Relaxed structures from a DFT study of Sn substituting for Ni at the coincidence interface of NiAl(110) with O-terminated α-quartz SiO2(0001)

They can include metastable forms and reference structures, such as a clean host or a free molecule. Learned potentials proposed many of the starting structures, and made any amorphous part.

A periodic cell (Al92Ni91O96Si40Sn), relaxed in r2SCAN with the first 54 atoms held:
320
Lattice="8.5906 0 0 0 20.2483 0 -0.2055 -1.1179 22.9978" pbc="T T T"
Al 0.323 1.729 0.011
Al 5.979 9.548 0.025
Al 0.394 13.598 -0.001
Ni 4.376 11.595 0.145
Ni 4.623 15.631 0.084
Ni 7.573 15.771 0.084
Al 6.074 5.73 0.183
Ni 1.766 19.882 0.2
Ni 4.412 19.917 0.238
Ni 7.407 20.069 0.189
Ni 7.306 3.6 0.286
Ni 2.131 4.267 0.263
Ni 1.568 7.398 0.301
Ni 7.726 11.599 0.334
Ni 4.506 3.777 0.377
Ni 7.671 7.635 0.387
Ni 3.167 9.546 0.438
Ni 1.755 11.624 0.533
O 2.204 10.683 20.132
Si 1.721 12.199 20.113
Si 6.151 -0.818 20.418
Si 1.805 7.101 20.401
Si 5.924 9.851 20.381
Si 6.051 14.707 20.443
Si 1.688 17.089 20.406
Si 5.831 4.633 20.533
Si 1.35 2.234 20.606
O 5.475 0.411 21.19
O 1.165 8.38 21.202
O 6.087 8.532 21.294
O 2.344 15.921 21.348
O 1.01 3.581 21.419
O 5.422 11.062 21.354
O 6.557 13.489 21.383
O 5.229 15.69 21.448
O 6.41 18.176 21.432
O 2.326 6.003 21.451
Al 2.36 9.73 21.535
O 0.728 17.831 21.503
O 6.87 3.853 21.569
O 1.46 12.817 21.64
O 1.416 0.973 21.668
O 4.889 5.296 21.715
Al -0.101 4.444 22.546
Al 3.287 5 22.596
Al 5.874 12.322 22.563
Al 5.809 16.915 22.613
Al 5.644 0.659 22.918
Al 0.334 8.46 22.94
Al 3.006 16.685 22.894
Al 0.069 16.781 22.876
Al 2.833 0.674 22.972
Al 2.891 12.56 22.989
Ni 1.487 14.754 22.977
Ni 4.697 13.737 1.822
Ni 4.656 17.793 1.841
Ni 7.375 17.817 1.777
Ni 7.424 13.739 1.914
Al 3.172 15.751 1.944
Ni 1.733 17.772 1.91
Ni 7.421 1.654 1.998
Al 0.363 3.658 2.026
Al 0.325 15.742 1.973
Al 6.057 15.766 1.981
Al 0.268 19.822 2.043
Ni 1.721 1.56 2.053
Ni 4.563 1.611 2.062
Ni 4.496 5.675 2.067
Ni 7.558 5.654 2.061
Al 3.198 7.738 2.056
Al 6.009 7.652 2.085
Ni 7.479 9.667 2.058
Al 6.044 11.713 2.057
Ni 1.756 13.712 2.089
Al 3.122 19.813 2.12
Al 6 19.863 2.056
Al 3.115 3.597 2.244
Al 6 3.666 2.196
Ni 1.764 5.705 2.179
Ni 4.723 9.711 2.188
Al 3.268 11.691 2.242
Al 0.37 7.703 2.266
Ni 1.689 9.724 2.31
Al 0.285 11.722 2.311
Al 0.271 17.774 3.94
Al 6.026 13.759 4.033
Ni 1.748 15.756 3.967
Ni 4.611 15.783 3.984
Ni 7.457 15.762 4.011
Al 3.173 17.778 3.958
Al 6.033 17.794 3.968
Al 0.279 1.597 4.067
Al 3.138 1.588 4.118
Al 6.03 1.602 4.087
Ni 7.495 3.623 4.096
Al 6.036 5.644 4.104
Al 0.315 5.653 4.14
Ni 4.61 7.656 4.082
Ni 7.442 7.654 4.111
Al 0.299 13.761 4.096
Al 3.216 13.756 4.064
Ni 1.684 19.813 4.071
Ni 4.593 19.807 4.054
Ni 7.455 19.811 4.055
Ni 1.679 3.622 4.164
Ni 4.588 3.623 4.154
Al 3.161 5.654 4.16
Ni 1.795 7.69 4.168
Al 0.283 9.707 4.214
Al 3.215 9.7 4.193
Al 6.069 9.693 4.16
Ni 1.778 11.718 4.222
Ni 4.66 11.716 4.195
Ni 7.419 11.753 4.192
Ni 1.717 17.809 5.938
Al 6.019 15.783 6.039
Ni 4.559 17.818 6.011
Ni 7.482 17.774 6.004
Ni 1.673 1.598 6.141
Ni 4.6 1.639 6.103
Ni 7.478 1.605 6.131
Al 3.117 3.633 6.149
Ni 4.607 5.625 6.147
Ni 7.49 5.662 6.143
Al 6.034 7.668 6.133
Ni 1.773 13.733 6.123
Ni 4.596 13.761 6.121
Ni 7.466 13.772 6.123
Al 0.343 15.769 6.069
Al 3.139 15.778 6.055
Al 0.279 19.816 6.095
Al 3.135 19.838 6.074
Al 6.031 19.829 6.053
Al 0.303 3.647 6.191
Al 6.065 3.63 6.153
Ni 1.713 5.687 6.175
Al 0.306 7.697 6.16
Al 3.198 7.679 6.15
Ni 1.75 9.727 6.211
Ni 4.633 9.696 6.213
Ni 7.465 9.721 6.191
Al 0.303 11.738 6.217
Al 3.207 11.731 6.205
Al 6.047 11.742 6.211
Ni 4.538 15.801 8.047
Al 0.326 17.792 8.016
Al 3.103 17.824 8.007
Al 5.997 17.826 7.972
Ni 4.588 19.837 8.03
Al 3.134 1.605 8.065
Al 6.037 1.582 8.092
Ni 4.536 3.635 8.116
Al 3.156 5.661 8.137
Al 6.08 5.652 8.103
Ni 1.794 7.704 8.127
Ni 7.436 7.699 8.141
Al 0.353 13.766 8.107
Al 6 13.753 8.121
Ni 7.491 15.796 8.055
Ni 7.449 19.834 8.11
Ni 1.683 -0.395 8.162
Al 0.284 1.609 8.185
Ni 7.546 3.648 8.231
Al 0.283 5.714 8.223
Ni 4.602 7.675 8.154
Al 0.298 9.7 8.204
Al 3.191 9.699 8.184
Al 6.064 9.71 8.172
Ni 1.795 11.746 8.239
Al 3.223 13.752 8.195
Ni 1.719 3.657 8.282
Ni 4.63 11.709 8.258
Ni 7.432 11.746 8.294
Ni 1.782 15.746 8.288
Ni 7.39 17.842 9.838
Ni 4.567 1.661 9.93
Ni 7.51 13.708 9.918
Ni 4.559 17.756 9.862
Ni 1.803 1.632 10.02
Al 5.975 3.646 10.049
Ni 1.771 5.673 10.023
Ni 4.661 5.723 9.96
Ni 4.666 9.678 10.025
Ni 1.687 17.905 10.014
Ni 7.382 1.692 10.052
Ni 7.397 5.631 10.14
Ni 0.332 7.652 10.055
Ni 7.438 9.617 10.102
Ni 1.74 9.717 10.05
Ni 1.729 13.683 10.06
Al 3.276 -0.409 10.159
Ni 5.934 -0.424 10.182
Al 6.068 7.685 10.227
Al 0.318 11.726 10.315
Al 3.239 11.651 10.339
Sn 5.97 15.621 10.251
Al 0.287 15.888 10.293
Al 0.079 -0.357 10.362
Al 3.141 7.69 10.421
Al 3.084 15.876 10.432
Al 3.242 3.704 10.488
Al 0.382 3.614 10.601
Al 6.019 11.788 10.563
O 4.51 12.39 11.624
O 7.63 11.252 11.669
O 3.064 14.578 11.713
Al 6.055 18.107 11.864
Al 5.602 1.08 11.987
O 0.135 15.457 12.002
Al 0.937 8.009 12.213
O 0.232 -0.368 12.305
O 3.632 4.148 12.265
O 0.644 4.182 12.308
Al 5.262 5.388 12.287
O 7.07 5.585 12.296
O 2.762 7.946 12.295
Al 1.366 18.471 12.268
O 4.548 17.392 12.49
Si 3.881 13.537 12.673
O 7.094 1.555 12.762
O 7.197 17.483 13.005
O 2.716 19.258 13.029
O 4.438 1.714 13.11
O 0.456 9.403 13.098
Si 8.346 5.176 13.181
O 4.987 6.844 13.16
Si 8.134 10.702 13.165
Si 8.167 16.252 13.253
Si 8.254 0.699 13.429
Si 4.011 3.17 13.514
Si 3.819 7.819 13.547
O 5.049 14.308 13.513
Si 3.946 18.404 13.568
O 0.626 6.596 13.692
O 2.915 12.71 13.714
O 0.968 17.222 13.708
O 0.374 11.939 13.818
O 5.301 4.172 13.941
O 5.231 19.399 13.853
O 0.818 1.684 13.967
O 4.398 9.26 14.002
O 6.785 10.381 13.967
O 7.513 15.196 14.303
O 7.797 4.587 14.603
O 7.651 -0.163 14.686
O 2.947 3.089 14.72
Si 1.726 12.158 14.692
O 2.981 7.166 14.768
Si 6.059 14.603 14.765
Si 5.697 9.648 14.886
O 3.39 17.589 14.87
Si 1.823 17.313 15.149
Si 6.172 -0.604 15.167
Si 1.754 2.098 15.204
Si 6.318 4.395 15.225
Si 1.451 6.928 15.163
O 2.019 10.747 15.451
O 6.239 13.192 15.529
O 6.289 8.31 15.591
O 0.936 8.297 15.848
O 1.469 13.255 15.85
O 5.456 15.693 15.803
O 1.554 15.876 15.75
O 2.265 0.724 15.869
O 5.458 0.567 16.006
O 5.84 5.705 16.022
O 5.288 10.72 16.009
O 6.186 18.277 15.989
O 1.229 18.502 16.043
O 6.226 3.091 16.137
O 1.396 5.647 16.122
O 0.985 2.978 16.327
Si 1.541 9.652 16.558
Si 5.735 12.131 16.643
Si 6.056 7.162 16.702
Si 1.531 14.598 16.724
Si 5.769 16.939 16.79
Si 1.741 -0.436 16.857
Si 5.681 1.823 16.978
Si 1.237 4.366 17.108
O 2.833 9.253 17.436
O 4.409 12.644 17.396
O 0.365 10.245 17.496
O 4.261 2.205 17.649
O 7.389 7.06 17.622
O 4.763 7.491 17.599
O 0.197 14.684 17.632
O 2.88 14.713 17.604
O 0.476 0.086 17.695
O 6.942 11.934 17.679
O 7.074 16.667 17.702
O 4.423 17.172 17.666
O 3.008 -0.829 17.758
O 2.578 4.227 18.038
O -0.117 4.633 17.962
O 6.776 1.431 18.074
Si 3.866 8.541 18.445
Si 3.848 13.73 18.438
Si 8.055 11.132 18.512
Si 8.16 15.852 18.56
Si 3.882 18.375 18.615
Si 7.951 5.987 18.689
Si 8.056 0.745 18.758
Si 3.603 3.175 18.755
O 0.826 16.729 19.084
O 4.817 9.601 19.201
O 0.369 12.272 19.24
O 5.116 14.419 19.154
O 5.217 19.067 19.157
O 0.65 6.571 19.431
O 0.2 1.95 19.532
O 4.851 3.889 19.508
O 3.051 7.688 19.559
O 7.328 10.211 19.626
O 2.927 13.102 19.581
O 6.742 5.656 19.704
O 7.596 -0.399 19.791
O 2.776 2.326 19.848
O 7.432 15.324 19.886
O 2.962 17.92 19.855

A periodic cell (Al92Ni91O96Si40Sn), relaxed in r2SCAN with the first 54 atoms held:
320
Lattice="8.5906 0 0 0 20.2483 0 -0.2055 -1.1179 22.9978" pbc="T T T"
Al 0.323 1.729 0.011
Al 5.979 9.548 0.025
Al 0.394 13.598 -0.001
Ni 4.376 11.595 0.145
Ni 4.623 15.631 0.084
Ni 7.573 15.771 0.084
Al 6.074 5.73 0.183
Ni 1.766 19.882 0.2
Ni 4.412 19.917 0.238
Ni 7.407 20.069 0.189
Ni 7.306 3.6 0.286
Ni 2.131 4.267 0.263
Ni 1.568 7.398 0.301
Ni 7.726 11.599 0.334
Ni 4.506 3.777 0.377
Ni 7.671 7.635 0.387
Ni 3.167 9.546 0.438
Ni 1.755 11.624 0.533
O 2.204 10.683 20.132
Si 1.721 12.199 20.113
Si 6.151 -0.818 20.418
Si 1.805 7.101 20.401
Si 5.924 9.851 20.381
Si 6.051 14.707 20.443
Si 1.688 17.089 20.406
Si 5.831 4.633 20.533
Si 1.35 2.234 20.606
O 5.475 0.411 21.19
O 1.165 8.38 21.202
O 6.087 8.532 21.294
O 2.344 15.921 21.348
O 1.01 3.581 21.419
O 5.422 11.062 21.354
O 6.557 13.489 21.383
O 5.229 15.69 21.448
O 6.41 18.176 21.432
O 2.326 6.003 21.451
Al 2.36 9.73 21.535
O 0.728 17.831 21.503
O 6.87 3.853 21.569
O 1.46 12.817 21.64
O 1.416 0.973 21.668
O 4.889 5.296 21.715
Al -0.101 4.444 22.546
Al 3.287 5 22.596
Al 5.874 12.322 22.563
Al 5.809 16.915 22.613
Al 5.644 0.659 22.918
Al 0.334 8.46 22.94
Al 3.006 16.685 22.894
Al 0.069 16.781 22.876
Al 2.833 0.674 22.972
Al 2.891 12.56 22.989
Ni 1.487 14.754 22.977
Ni 4.698 13.736 1.826
Ni 4.661 17.79 1.839
Ni 7.375 17.814 1.77
Ni 7.427 13.738 1.92
Al 3.174 15.746 1.941
Ni 1.737 17.768 1.903
Ni 7.422 1.652 1.998
Al 0.366 3.657 2.024
Al 0.327 15.736 1.97
Al 6.061 15.76 1.976
Al 0.267 19.82 2.037
Al 6.002 19.862 2.05
Ni 1.724 1.556 2.053
Ni 4.568 1.611 2.059
Ni 4.497 5.674 2.064
Ni 7.56 5.653 2.061
Al 3.2 7.737 2.054
Al 6.009 7.651 2.083
Ni 7.481 9.664 2.057
Al 6.046 11.711 2.066
Ni 1.757 13.707 2.096
Al 3.128 19.81 2.115
Al 3.117 3.595 2.243
Al 6.003 3.665 2.194
Ni 1.768 5.703 2.18
Ni 4.722 9.709 2.191
Al 3.27 11.689 2.248
Al 0.373 7.702 2.265
Ni 1.691 9.723 2.308
Al 0.284 11.719 2.316
Al 0.27 17.77 3.918
Al 3.19 17.772 3.942
Al 6.034 13.745 4.046
Ni 1.753 15.756 3.958
Ni 4.624 15.765 3.979
Ni 7.454 15.752 4.01
Al 6.039 17.785 3.96
Ni 1.692 19.81 4.046
Ni 4.609 19.8 4.048
Ni 7.449 19.811 4.045
Al 0.28 1.595 4.06
Al 3.15 1.583 4.112
Al 6.036 1.599 4.087
Ni 7.498 3.627 4.094
Al 0.319 5.649 4.138
Al 6.039 5.643 4.098
Ni 4.61 7.654 4.081
Ni 7.445 7.653 4.105
Al 3.218 13.746 4.075
Al 0.299 13.752 4.108
Ni 1.684 3.613 4.162
Ni 4.596 3.621 4.151
Al 3.165 5.648 4.159
Ni 1.8 7.682 4.167
Al 0.29 9.702 4.214
Al 3.213 9.697 4.196
Al 6.069 9.69 4.159
Ni 1.776 11.718 4.234
Ni 4.664 11.71 4.211
Ni 7.425 11.743 4.214
Ni 1.725 17.81 5.887
Al 0.363 15.752 6.045
Al 3.135 15.764 6.03
Ni 4.584 17.791 6.004
Ni 7.481 17.75 5.982
Al 3.157 19.827 6.049
Ni 1.682 1.59 6.116
Ni 4.619 1.621 6.104
Ni 7.483 1.594 6.128
Al 3.129 3.621 6.143
Ni 4.617 5.623 6.138
Ni 7.492 5.659 6.135
Al 6.035 7.658 6.127
Ni 1.768 13.718 6.149
Ni 4.608 13.747 6.141
Al 6.036 15.752 6.053
Al 0.28 19.805 6.055
Al 6.041 19.807 6.069
Al 0.305 3.638 6.19
Al 6.072 3.624 6.153
Ni 1.716 5.669 6.177
Al 0.315 7.687 6.155
Al 3.2 7.673 6.151
Ni 1.75 9.72 6.216
Ni 4.638 9.688 6.216
Ni 7.464 9.699 6.177
Al 0.299 11.724 6.238
Al 3.209 11.718 6.213
Al 6.053 11.743 6.237
Ni 7.475 13.749 6.167
Al 3.144 1.591 8.049
Ni 7.612 15.746 8.039
Ni 4.473 15.793 8.013
Al 6.046 17.722 7.985
Al 0.354 17.77 7.961
Al 3.079 17.811 7.955
Al 6.059 1.608 8.094
Ni 4.537 3.621 8.118
Al 6.085 5.637 8.103
Al 3.168 5.656 8.124
Ni 1.793 7.695 8.13
Ni 4.613 7.664 8.149
Ni 7.442 7.684 8.121
Ni 1.683 19.838 8.075
Ni 4.589 19.822 8.058
Ni 7.503 19.799 8.104
Al 0.305 1.607 8.164
Ni 7.559 3.635 8.248
Al 0.289 5.703 8.223
Al 0.291 9.697 8.194
Al 3.193 9.682 8.19
Al 6.074 9.704 8.168
Al 0.373 13.721 8.164
Al 3.219 13.721 8.194
Al 5.964 13.818 8.217
Ni 1.741 3.653 8.266
Ni 1.801 11.722 8.259
Ni 4.632 11.701 8.262
Ni 7.402 11.769 8.344
Ni 1.786 15.706 8.312
Ni 6.047 15.797 9.803
Ni 4.487 17.748 9.806
Ni 7.48 13.791 9.943
Ni 7.551 17.766 9.866
Ni 4.535 1.64 9.982
Ni 1.82 1.668 10.011
Ni 1.796 5.679 10.014
Ni 4.656 5.718 9.957
Ni 4.68 9.644 10.017
Ni 1.672 17.806 9.986
Al 3.096 -0.439 10.127
Ni 7.506 1.718 10.1
Al 5.973 3.64 10.052
Ni 7.404 5.614 10.14
Ni 0.324 7.636 10.057
Ni 7.457 9.604 10.09
Ni 1.714 9.709 10.051
Ni 1.809 13.623 10.113
Al 6.086 7.671 10.222
Al 0.328 -0.334 10.301
Al 3.258 11.601 10.35
Al 0.3 11.74 10.33
Al 0.276 15.799 10.34
Sn 5.996 19.718 10.284
Al 3.139 7.694 10.428
Al 3.297 15.768 10.357
Al 3.26 3.717 10.526
Al 0.425 3.656 10.621
Al 6.04 11.727 10.57
O 4.567 12.316 11.635
O 3.145 14.493 11.648
O 7.616 11.298 11.703
Al 5.857 17.027 11.73
O 0.227 15.253 12.035
Al 5.528 1.49 12.056
Al 0.914 8.027 12.213
Al 1.301 18.365 12.245
O 0.216 -0.43 12.281
O 0.639 4.18 12.345
O 3.608 4.195 12.313
Al 5.246 5.421 12.287
O 7.054 5.566 12.304
O 2.741 7.973 12.304
O 7.154 1.581 12.636
Si 3.941 13.48 12.656
O 4.404 17.079 12.666
O 7.1 17.139 12.924
O 2.704 19.115 12.935
O 4.999 6.909 13.115
O 0.42 9.411 13.109
Si 8.33 5.179 13.198
Si 8.119 10.722 13.188
Si 8.206 16.049 13.266
Si 8.234 0.662 13.377
O 4.478 1.84 13.358
Si 3.808 7.838 13.546
O 5.127 14.257 13.471
Si 3.941 3.299 13.63
Si 3.915 18.293 13.577
O 0.608 6.6 13.7
O 2.95 12.694 13.705
O 0.897 17.155 13.714
O 0.387 11.947 13.826
O 5.135 19.325 13.862
O 0.786 1.634 13.973
O 5.225 4.304 14.03
O 4.381 9.271 14.036
O 6.77 10.41 14.003
O 7.594 15.014 14.361
O 7.554 -0.165 14.601
O 7.768 4.593 14.616
Si 1.747 12.166 14.685
O 2.809 3.192 14.759
O 2.987 7.128 14.75
Si 6.083 14.53 14.776
Si 5.698 9.633 14.907
O 3.306 17.607 14.937
Si 6.101 -0.644 15.127
Si 1.68 2.109 15.221
Si 1.453 6.918 15.16
Si 1.741 17.332 15.17
Si 6.306 4.413 15.275
O 2.029 10.761 15.46
O 6.305 8.278 15.569
O 6.168 13.126 15.554
O 0.96 8.299 15.839
O 1.5 13.29 15.818
O 5.483 15.671 15.758
O 1.46 15.928 15.839
O 2.263 0.766 15.89
O 5.434 0.522 16.017
O 6.206 18.249 15.972
O 1.133 18.573 15.982
O 6.198 3.058 16.106
O 1.38 5.64 16.122
O 5.874 5.693 16.135
O 5.29 10.651 16.08
O 0.886 2.966 16.346
Si 1.54 9.66 16.556
Si 6.072 7.184 16.733
Si 5.704 12.08 16.692
Si 1.538 14.6 16.741
Si 1.737 -0.43 16.84
Si 5.8 16.907 16.765
Si 5.673 1.79 16.965
Si 1.201 4.357 17.108
O 4.377 12.584 17.445
O 2.819 9.271 17.452
O 0.349 10.249 17.479
O 4.763 7.529 17.597
O 2.917 14.714 17.572
O 0.514 0.095 17.733
O 4.267 2.192 17.657
O 7.398 7.122 17.666
O 6.926 11.934 17.715
O 0.235 14.617 17.697
O 7.118 16.608 17.65
O 4.478 17.133 17.68
O 3.013 19.341 17.687
O 2.553 4.195 18.019
O -0.147 4.656 17.96
O 6.788 1.422 18.05
Si 3.846 13.724 18.444
Si 3.858 8.56 18.452
Si 8.051 11.121 18.52
Si 8.177 15.822 18.563
Si 3.897 18.345 18.594
Si 3.599 3.169 18.749
Si 7.942 6.009 18.702
Si 8.06 0.749 18.761
O 0.828 16.721 19.084
O 4.808 9.618 19.209
O 5.123 14.403 19.152
O 5.207 19.072 19.158
O 0.364 12.256 19.251
O 0.655 6.56 19.438
O 0.185 1.961 19.544
O 4.84 3.9 19.503
O 3.05 7.691 19.559
O 7.333 10.189 19.628
O 2.9 13.135 19.586
O 6.733 5.669 19.711
O 7.593 -0.397 19.79
O 2.775 2.322 19.847
O 2.963 17.91 19.836
O 7.425 15.339 19.892

A periodic cell (Al92Ni91O96Si40Sn), relaxed in r2SCAN with the first 54 atoms held:
320
Lattice="8.5906 0 0 0 20.2483 0 -0.2055 -1.1179 22.9978" pbc="T T T"
Al 0.323 1.729 0.011
Al 5.979 9.548 0.025
Al 0.394 13.598 -0.001
Ni 4.376 11.595 0.145
Ni 4.623 15.631 0.084
Ni 7.573 15.771 0.084
Al 6.074 5.73 0.183
Ni 1.766 19.882 0.2
Ni 4.412 19.917 0.238
Ni 7.407 20.069 0.189
Ni 7.306 3.6 0.286
Ni 2.131 4.267 0.263
Ni 1.568 7.398 0.301
Ni 7.726 11.599 0.334
Ni 4.506 3.777 0.377
Ni 7.671 7.635 0.387
Ni 3.167 9.546 0.438
Ni 1.755 11.624 0.533
O 2.204 10.683 20.132
Si 1.721 12.199 20.113
Si 6.151 -0.818 20.418
Si 1.805 7.101 20.401
Si 5.924 9.851 20.381
Si 6.051 14.707 20.443
Si 1.688 17.089 20.406
Si 5.831 4.633 20.533
Si 1.35 2.234 20.606
O 5.475 0.411 21.19
O 1.165 8.38 21.202
O 6.087 8.532 21.294
O 2.344 15.921 21.348
O 1.01 3.581 21.419
O 5.422 11.062 21.354
O 6.557 13.489 21.383
O 5.229 15.69 21.448
O 6.41 18.176 21.432
O 2.326 6.003 21.451
Al 2.36 9.73 21.535
O 0.728 17.831 21.503
O 6.87 3.853 21.569
O 1.46 12.817 21.64
O 1.416 0.973 21.668
O 4.889 5.296 21.715
Al -0.101 4.444 22.546
Al 3.287 5 22.596
Al 5.874 12.322 22.563
Al 5.809 16.915 22.613
Al 5.644 0.659 22.918
Al 0.334 8.46 22.94
Al 3.006 16.685 22.894
Al 0.069 16.781 22.876
Al 2.833 0.674 22.972
Al 2.891 12.56 22.989
Ni 1.487 14.754 22.977
Ni 4.69 13.736 1.829
Ni 4.656 17.796 1.836
Ni 7.37 17.817 1.771
Ni 7.418 13.744 1.911
Al 3.169 15.752 1.94
Ni 1.731 17.775 1.903
Ni 7.418 1.653 2.007
Al 0.357 3.657 2.032
Al 0.321 15.743 1.967
Al 6.051 15.767 1.975
Al 0.264 19.827 2.045
Ni 1.715 1.561 2.062
Ni 4.561 1.614 2.076
Ni 4.483 5.677 2.055
Ni 7.549 5.656 2.064
Al 3.187 7.74 2.051
Al 5.999 7.653 2.075
Ni 7.473 9.666 2.05
Al 6.042 11.716 2.057
Ni 1.749 13.717 2.09
Al 3.12 19.82 2.122
Al 5.998 19.869 2.06
Al 3.107 3.596 2.249
Al 5.996 3.664 2.199
Ni 1.754 5.705 2.177
Ni 4.717 9.715 2.181
Al 3.259 11.695 2.243
Al 0.363 7.703 2.261
Ni 1.677 9.726 2.301
Al 0.275 11.728 2.31
Al 0.26 17.78 3.917
Al 3.175 17.783 3.94
Al 6.019 13.763 4.039
Ni 1.74 15.761 3.95
Ni 4.608 15.782 3.978
Ni 7.442 15.769 3.996
Al 6.025 17.801 3.961
Al 0.271 1.602 4.09
Al 3.129 1.593 4.135
Al 6.026 1.605 4.109
Ni 7.483 3.63 4.113
Al 6.022 5.647 4.091
Al 0.303 5.655 4.138
Ni 4.592 7.667 4.063
Ni 7.43 7.656 4.098
Al 6.061 9.699 4.144
Al 0.281 13.767 4.099
Al 3.202 13.757 4.071
Ni 1.678 19.82 4.074
Ni 4.588 19.816 4.063
Ni 7.448 19.821 4.063
Ni 1.667 3.626 4.176
Ni 4.581 3.624 4.162
Al 3.146 5.655 4.153
Ni 1.778 7.693 4.16
Al 0.267 9.707 4.201
Al 3.189 9.707 4.184
Ni 1.749 11.724 4.224
Ni 4.655 11.725 4.187
Ni 7.409 11.758 4.205
Ni 1.708 17.812 5.887
Al 0.338 15.769 6.034
Al 3.121 15.778 6.028
Al 6.013 15.784 6.038
Ni 4.553 17.819 5.997
Ni 7.476 17.782 5.979
Ni 4.59 1.623 6.138
Ni 4.599 5.622 6.114
Ni 7.467 5.656 6.131
Al 3.167 7.683 6.133
Al 6.016 7.667 6.107
Ni 1.746 13.735 6.141
Ni 4.587 13.771 6.143
Al 0.281 19.829 6.109
Al 3.122 19.842 6.08
Al 6.019 19.828 6.077
Ni 1.669 1.604 6.182
Ni 7.467 1.6 6.179
Al 0.285 3.635 6.206
Al 3.111 3.628 6.158
Al 6.047 3.616 6.17
Ni 1.693 5.686 6.167
Al 0.285 7.694 6.157
Ni 1.693 9.727 6.205
Ni 4.625 9.705 6.169
Ni 7.45 9.714 6.176
Al 3.178 11.739 6.18
Al 0.272 11.752 6.217
Al 6.026 11.764 6.217
Ni 7.44 13.772 6.163
Ni 4.465 15.828 8.025
Ni 7.566 15.795 8.015
Al 0.339 17.802 7.954
Al 3.065 17.826 7.959
Al 6.014 17.787 7.956
Al 3.136 1.597 8.108
Ni 4.519 3.617 8.142
Al 6.04 5.637 8.086
Al 3.159 5.664 8.101
Ni 1.753 7.712 8.148
Ni 4.583 7.668 8.088
Ni 7.398 7.694 8.118
Al 3.182 9.707 8.106
Al 6.012 9.728 8.135
Al 0.331 13.77 8.138
Ni 4.537 19.809 8.058
Ni 7.454 19.815 8.127
Ni 1.703 -0.388 8.223
Al 6.021 1.545 8.15
Al 0.27 1.602 8.238
Al 0.263 5.649 8.191
Al 0.237 9.783 8.22
Ni 1.756 11.767 8.231
Ni 4.576 11.751 8.213
Al 3.187 13.767 8.189
Al 5.939 13.876 8.209
Ni 1.717 3.639 8.29
Ni 7.514 3.621 8.264
Ni 7.382 11.814 8.302
Ni 1.757 15.746 8.279
Ni 6.052 15.86 9.844
Ni 4.542 17.781 9.762
Ni 7.448 17.852 9.786
Ni 7.455 13.829 9.947
Ni 4.545 1.588 10
Ni 1.83 5.651 9.984
Ni 4.63 5.706 9.967
Ni 4.572 9.741 9.998
Ni 1.858 9.75 9.982
Ni 1.662 17.842 9.956
Ni 1.816 1.602 10.061
Ni 7.364 1.657 10.133
Al 5.939 3.593 10.071
Ni 7.29 5.591 10.126
Ni 7.197 9.812 10.137
Ni 1.732 13.73 10.081
Al 5.911 7.739 10.165
Ni 5.915 19.75 10.174
Al 0.107 -0.372 10.347
Sn 0.197 7.702 10.27
Al 3.18 11.72 10.318
Al 0.288 11.808 10.319
Al 5.862 11.937 10.345
Al 0.212 15.897 10.308
Al 3.281 -0.486 10.433
Al 3.225 7.707 10.444
Al 3.263 15.855 10.363
Al 3.237 3.663 10.513
Al 0.383 3.617 10.594
O 4.497 12.424 11.577
O 7.948 11.107 11.701
O 3.122 14.617 11.689
Al 6.005 17.539 11.66
O 0.17 15.37 12.01
Al 5.539 0.9 12.092
Al 1.359 18.389 12.182
O 0.31 -0.403 12.318
O 3.65 4.149 12.282
O 0.667 4.204 12.312
Al 5.29 5.389 12.284
O 7.099 5.598 12.342
O 2.835 7.895 12.366
O 2.907 19.224 12.55
Al 1.081 7.982 12.617
O 7.096 1.465 12.68
Si 3.921 13.566 12.651
O 4.607 17.189 12.679
O 7.228 17.41 12.899
O 4.426 1.709 13.153
Si 8.361 5.154 13.22
Si 8.278 10.704 13.24
Si 8.202 16.208 13.235
O 5.034 6.787 13.256
Si 8.275 0.67 13.396
O 0.638 9.427 13.367
Si 4.022 18.445 13.438
Si 4.016 3.173 13.533
O 5.136 14.298 13.464
Si 3.899 7.798 13.617
O 2.972 12.749 13.722
O 0.992 17.248 13.68
O 5.244 19.521 13.732
O 0.679 6.572 13.818
O 0.791 1.707 13.95
O 0.425 11.989 13.907
O 5.321 4.146 13.963
O 4.476 9.251 14.014
O 6.874 10.37 13.958
O 7.564 15.211 14.347
O 7.818 4.561 14.638
O 7.663 -0.167 14.664
O 2.929 3.094 14.725
Si 1.802 12.199 14.733
O 3.021 7.198 14.847
Si 6.088 14.615 14.753
O 3.3 17.94 14.803
Si 5.777 9.666 14.886
Si 6.164 -0.581 15.096
Si 1.824 17.387 15.132
Si 1.738 2.093 15.194
Si 6.326 4.391 15.247
Si 1.513 6.918 15.299
O 2.085 10.783 15.498
O 6.261 13.219 15.539
O 6.346 8.325 15.612
O 1.739 15.91 15.689
O 2.226 0.685 15.814
O 5.435 15.707 15.764
O 0.979 8.291 15.947
O 1.565 13.304 15.883
O 6.133 18.27 15.863
O 5.471 0.574 15.975
O 5.856 5.715 16.024
O 5.341 10.743 15.993
O 1.152 18.476 16.097
O 6.225 3.1 16.176
O 1.45 5.623 16.214
O 0.989 2.951 16.349
Si 1.571 9.691 16.593
Si 5.744 12.159 16.645
Si 6.081 7.17 16.707
Si 1.592 14.672 16.713
Si 5.752 16.964 16.738
Si 1.713 -0.44 16.856
Si 5.676 1.81 16.979
Si 1.241 4.321 17.163
O 4.397 12.672 17.366
O 2.857 9.289 17.47
O 0.37 10.29 17.494
O 0.21 14.793 17.542
O 7.41 7.047 17.625
O 4.78 7.503 17.594
O 4.405 17.216 17.606
O 0.467 0.117 17.692
O 4.25 2.174 17.651
O 6.929 11.967 17.706
O 2.89 14.771 17.663
O 7.052 16.724 17.671
O 2.986 -0.809 17.757
O -0.125 4.605 17.99
O 6.756 1.413 18.085
O 2.575 4.185 18.089
Si 3.848 13.736 18.442
Si 3.879 8.54 18.455
Si 8.049 11.156 18.521
Si 8.142 15.9 18.527
Si 3.874 18.389 18.599
Si 7.953 5.974 18.7
Si 8.048 0.751 18.767
Si 3.616 3.136 18.778
O 0.802 16.761 19.088
O 4.822 9.602 19.206
O 0.366 12.295 19.246
O 5.117 14.408 19.159
O 5.214 19.067 19.153
O 0.654 6.557 19.434
O 0.197 1.96 19.53
O 4.867 3.86 19.511
O 3.054 7.675 19.551
O 7.329 10.217 19.623
O 2.933 13.087 19.575
O 6.73 5.663 19.702
O 7.599 -0.4 19.794
O 7.417 15.32 19.835
O 2.965 17.906 19.836
O 2.789 2.29 19.87
